r²SCAN predicts that Hf4Pd15In (space group P4/mmm, No. 123) has an interband ε2 (3 eV) of 22 and an interband ε2 (5 eV) of 8.0. r²SCAN gives Ti4VMn5 (space group P4/mmm, No. 123) an interband ε2 (0.5 eV) of 60, an interband ε2 (0.75 eV) of 53, an interband ε2 (1 eV) of 31, an interband ε2 (1.25 eV) of 22, an interband ε2 (1.5 eV) of 21 and an interband ε2 (2 eV) of 17. r²SCAN gives ZrTiN (space group C2/m, No. 12) an interband ε2 (3 eV) of 12 and an interband ε2 (5 eV) of 10. r²SCAN+rVV10 predicts that RbAl2Br8 (space group C2/m, No. 12) has an interband ε2 (0.5 eV) of 1.2, an interband ε2 (0.75 eV) of 0.58, an interband ε2 (1 eV) of 0.40, an interband ε2 (1.25 eV) of 0.34, an interband ε2 (1.5 eV) of 0.21 and an interband ε2 (2 eV) of 0.03. r²SCAN predicts that MgAg6Zn5 (space group Immm, No. 71) has an interband ε2 (3 eV) of 11 and an interband ε2 (5 eV) of 2.8. r²SCAN predicts that FeCo3 (space group Immm) has an interband ε2 (0.5 eV) of 45, an interband ε2 (0.75 eV) of 22, an interband ε2 (1 eV) of 16, an interband ε2 (1.25 eV) of 11, an interband ε2 (1.5 eV) of 9.7 and an interband ε2 (2 eV) of 14. r²SCAN gives Pd2Ag3Au2 (space group C2/m, No. 12) an interband ε2 (3 eV) of 9.5 and an interband ε2 (5 eV) of 4.5. r²SCAN predicts that Hf3Pd2Ga4 (space group C2/m, No. 12) has an interband ε2 (3 eV) of 14 and an interband ε2 (5 eV) of 11. r²SCAN gives RhPdZnGa (space group P4mm, No. 99) an interband ε2 (0.5 eV) of 27, an interband ε2 (0.75 eV) of 32, an interband ε2 (1 eV) of 23, an interband ε2 (1.25 eV) of 17, an interband ε2 (1.5 eV) of 16 and an interband ε2 (2 eV) of 12. r²SCAN predicts that Ag6Au5Sb (space group Immm, No. 71) has an interband ε2 (0.5 eV) of 136, an interband ε2 (0.75 eV) of 75, an interband ε2 (1 eV) of 42, an interband ε2 (1.25 eV) of 24, an interband ε2 (1.5 eV) of 19 and an interband ε2 (2 eV) of 12. r²SCAN gives Sc6SiSe5 (space group C2/m, No. 12) an interband ε2 (3 eV) of 6.2 and an interband ε2 (5 eV) of 7.6. r²SCAN predicts that La3Pd2Ga3 (space group P-62m, No. 189) has an interband ε2 (0.5 eV) of 44, an interband ε2 (0.75 eV) of 53, an interband ε2 (1 eV) of 47, an interband ε2 (1.25 eV) of 39, an interband ε2 (1.5 eV) of 30 and an interband ε2 (2 eV) of 16.